First-principles data

Q: What does r²SCAN give for an O atom (of a hydroxyl; neighbours Ga at 1.87 Å (which has 4 O), Zn at 2.09 Å (4 O), Zn at 2.09 Å (4 O); H at 1.000 Å; 1.0 Å from the defect) at interstitial H (charge +1; as a hydroxyl; nearest metals Ga at 2.5 Å, Zn at 2.5 Å, Zn at 2.5 Å, Zn at 2.6 Å and Ga at 3.0 Å) in amorphous-phase InGaZnO4 (remark: such values missed their lab check; a learned potential made the glass)?
A: The NQCC C_Q for ¹⁷O is -4.97 MHz and the η (EFG) is 0.28.